DFT results

La-Ru-Co-Al compound La2Ru3CoAl4 (space group P-4m2)
functional: DFT (PBEsol)
average volume per atom: 18.3 A^3/atom

LiSc2OsO6 (space group P21/c), +1.5% biaxial strain in the (001) plane
functional: r²SCAN-L
net spin moment: 0.30 μB/atom

CdCrRh2 (space group P4/mmm)
functional: r²SCAN-L
formation enthalpy: -0.05 eV atom⁻¹

iron thallium selenide (Fe2TlSe2) (space group I4/mmm)
functional: revTPSS
formation enthalpy: -0.22 eV atom⁻¹

La-Mg-Zn compound La2Mg5Zn3 (space group C2)
functional: MACE-MPA-0 (machine-learned potential)
remark: without LO-TO splitting
maximum zone-center phonon frequency (no LO-TO splitting): 279 1/cm

sodium barium lanthanum bromide (NaBaLaBr6) (space group P3), +1% (0001) biaxial strain, out-of-plane dimension fixed
functional: TASK
calculated min. direct gap: 4.015 eV

In3PAsSb (space group Pm)
functional: DFT (PBEsol)
remark: doubtful
extinction coefficient k at 589 nm: 1.531

scandium titanium ruthenium boride (ScTiRu6B) (space group I-4m2)
functional: DFT (PBEsol)
calculated band-gap energy: 0.00 eV